We ran r²SCAN+rVV10 on K3SnTe3 (P21/c) and found that its ΔEf is -1.0 eV atom⁻¹. We ran the Boltzmann equation for a metal (on r²SCAN's electron-phonon coupling, with PBEsol's spin-orbit correction) on CaPt2Au4 (I4/mmm) and found that its r2SCAN electron mean free path at 300 K, including any spin-orbit correction is 8.8 nm, its ρph(300 K) from r2SCAN with any SOC correction is 23.38 μΩ cm, its r2SCAN resistivity of a square wire of width 8 nm at 300 K, including any spin-orbit correction is 42.6 μΩ cm, its Drude relaxation time at 300 K is 13.0 fs, its ρ_max/ρ_min over directions (r2SCAN, SOC-corrected where applicable) is 1.90 and its ρph(300 K) along the best-conducting direction (r2SCAN, SOC-corrected where applicable) is 19.70 μΩ cm. We ran r²SCAN+U on Cu2MgO3 (Pmmn) (remark: without scattering by spins) and found that its κL along a at 300 K (BTE, r2SCAN+U) is 23.93 W m⁻¹ K⁻¹, its lattice thermal conductivity along the b axis at 300 K (BTE, r2SCAN+U) is 17.79 W m⁻¹ K⁻¹, its κph ∥ c (300 K, BTE, r2SCAN with Hubbard U) is 14.23 W m⁻¹ K⁻¹, its largest principal value of the r2SCAN+U BTE lattice thermal conductivity tensor at 300 K is 23.93 W m⁻¹ K⁻¹ and its average lattice thermal conductivity of the isotopically pure crystal at 300 K (BTE, r2SCAN+U) is 18.99 W m⁻¹ K⁻¹. When Sr2Bi2Se5 (P-3m1) is calculated with r²SCAN+rVV10, the LTC in the direction of easiest heat flow at 300 K from the phonon Boltzmann equation at the r2SCAN level is 2.57 W m⁻¹ K⁻¹. When Sc2SiTe4 (C2/m) is calculated with r²SCAN+rVV10, the calculated density is 5.19 g/cm^3, the energy relative to competing phases is 171 meV per atom and the cohesive energy is 4.22 eV atom⁻¹. When MgPd5 (R32) is calculated with r²SCAN with the coupling to phonons, the γ (r2SCAN) is 26.49 mJ/(mol K²). When CaAgF4 (I4/mcm) is calculated with r²SCAN (remark: without scattering by spins), the lattice thermal conductivity along the a axis at 300 K from the Boltzmann transport equation with r2SCAN is 3.74 W m⁻¹ K⁻¹, the b-axis lattice thermal conductivity at 300 K from the Boltzmann transport equation with r2SCAN is 3.74 W m⁻¹ K⁻¹, the lattice thermal conductivity along the c axis at 300 K (BTE, r2SCAN) is 4.72 W m⁻¹ K⁻¹, the average lattice thermal conductivity κL at 300 K without isotope scattering (Boltzmann transport equation, r2SCAN) is 4.07 W m⁻¹ K⁻¹ and the LTC in the direction of easiest heat flow at 300 K from the phonon Boltzmann equation at the r2SCAN level is 4.72 W m⁻¹ K⁻¹. When the Sr2Au6Ge3 (11-21) surface (P-62m) is calculated with r²SCAN, the E_surf is 0.8 J/m2. We ran r²SCAN on Lu4IrCd (F-43m) and found that its magnetic moment is 0.0 μ_B/atom. We ran r²SCAN on Y12Cu5Bi (Immm) and found that its ΔEf is -0.2 eV atom⁻¹. When MgCd2ZnSe4 (I-42m) (temperature: 600, bands: hse06, carriers: electrons, doping: 19) is calculated with phonons at Γ and the response to a field (r²SCAN+rVV10), the εs (AMSET input) is 8.8 and the effective polar optical phonon energy ħω_po is 28 meV. As measured, La2O2(SO4) (C2/c) has a density of 5.58 g/cm³ (X-ray density). When La2O2(SO4) (C2/c) is calculated with r²SCAN, the calculated density is 5.45 g/cm^3, the energy relative to competing phases is -122 meV per atom and the cohesive energy is 6.04 eV atom⁻¹. We ran r²SCAN on Ta5B6 (Cmmm) and found that its ΔEf is -0.8 eV atom⁻¹. When NbNiSi2 (P4/nmm) is calculated with r²SCAN, the mean atomic volume is 14 Å³/atom. Measurements on Hf3Si2 (P4/mbm) find a density of 10.92 g/cm³ (U3Si2 type). When Hf3Si2 (P4/mbm) is calculated with r²SCAN, the calculated density is 10.95 g/cm^3, the energy relative to competing phases is -21 meV per atom, the cohesive energy is 6.53 eV atom⁻¹ and the density of states at the Fermi energy is 0.64 per eV per atom. When Ba4GeP4 (P-43n) is calculated with r²SCAN+rVV10, the calculated density is 4.41 g/cm^3, the energy relative to competing phases is -5 meV per atom and the cohesive energy is 4.17 eV atom⁻¹. When BaPb6Sn2 (P4/mmm) (temperature: 300) is calculated with PET-OMAD, anharmonic (SCPH), static frequency at 300 K, on a structure that the potential relaxed and DFT didn't, the static frequency of the lowest-lying zone-centre optic mode at 300 K by SCPH with a machine-learning interatomic potential is 23 cm^-1. We ran Boltzmann equation in r²SCAN+rVV10 on In5SnSb3Te (P1) and found that its proportion of κL due to wave-like phonon tunnelling at 300 K (Boltzmann equation, r2SCAN) is 1.88 % and its average phonon broadening relative to mode frequency at 300 K from the BTE with the r2SCAN functional is 1.42 %. When Ti3Tl (I4/mmm) is calculated with G0W0@r²SCAN, the τe at 2 eV (G₀W₀) is 3.8 fs, the G0W0 electron inelastic mean free path at 2 eV is 0.6 nm, the G0W0 electron inelastic mean free path at 5 eV is 0.4 nm, the G0W0 quasiparticle lifetime of holes 2 eV below the Fermi level is 3.0 fs and the inelastic scattering length of holes at 2 eV in the G0W0 approximation is 1.0 nm. We ran r²SCAN+U on Tl2Mn3F8 (R-3m) and found that its bulk elastic modulus is 36 GPa. When RbAgPS3 (P-1) is calculated with r²SCAN, the ΔEf is -0.7 eV atom⁻¹. When LiBa2AlGe2 (Ibam) is calculated with r²SCAN+rVV10, the magnetic moment is 0.0 μ_B/atom. We ran HSE on Kurrol's salt (NaPO3) (P21/c) and found that its calculated energy gap is 7.1 eV. When Mg2GaCr3S8 (R-3m) (temperature: 300) is calculated with Boltzmann equation in PET-OMat, on a structure that the potential relaxed and DFT didn't (remark: without scattering by spins), the mean phonon thermal conductivity κph at 300 K from the Peierls-Boltzmann equation with a learned interatomic potential is 7.99 W m⁻¹ K⁻¹, the κph at 300 K along the most thermally conductive direction, from the BTE using a machine learning potential (MLP) is 8.38 W m⁻¹ K⁻¹, the LTC in the most thermally resistive direction at 300 K from the phonon Boltzmann equation with MLIP force constants is 7.79 W m⁻¹ K⁻¹, the highest-to-lowest directional ratio of lattice thermal conductivity κl at 300 K obtained by solving the BTE with a machine learning potential (MLP) is 1.08, the mean lattice contribution to the thermal conductivity at 300 K with all elements monoisotopic (Boltzmann equation, machine-learnt potential) is 8.07 W m⁻¹ K⁻¹ and the lattice thermal conductivity κa at 300 K (Boltzmann transport, ML potential) is 7.79 W m⁻¹ K⁻¹. When the (010) surface of Li2In2GeS6 (Cc) is calculated with r²SCAN+rVV10, the E_surf is 0.5 J/m2. We ran HSE on AgCuHgSiS4 (Pc) and found that its calculated Eg^dir is 1.97 eV. When ZnIn2SnO6 (R3) is calculated with HSE, the magnetic moment is 0.0 μ_B/atom. In experiments on ZrSiO4 (I41/amd), the thermal conductivity is 4.05 W/(m K) (zircon, single crystal, along c, 311 K, natural mineral, high vacuum apparatus). When zircon (ZrSiO4) (temperature: 300, grain: 20) is calculated with GGA-PBEsol, the PBEsol phonon thermal conductivity in the c direction at 300 K from the Boltzmann transport equation is 23.17 W m⁻¹ K⁻¹. When Rb3BS3 (P21/c) is calculated with r²SCAN, the calculated density is 2.85 g/cm^3, the energy relative to competing phases is -117 meV per atom and the cohesive energy is 3.69 eV atom⁻¹. We ran r²SCAN on MgBeSe2 (I-42d) and found that its calculated density is 3.72 g/cm^3, its energy relative to competing phases is 44 meV per atom and its cohesive energy is 3.80 eV atom⁻¹. When TaGeSi (P3212) is calculated with the bands' velocities (r²SCAN, with PBEsol's spin-orbit correction), the plasma energy ħω_p calculated with r2SCAN, including any SOC shift is 3.61 eV. We ran r²SCAN on Ba4Fe2Se4I5 (I4/m) and found that its ΔEf is -1.7 eV atom⁻¹.